DFT results

Compound & Space group & Method & Calculated band gap [eV] \\
\hline
WSn4S8Se2 & P3m1, No. 156 & DFT-r2SCAN & 0.0 \\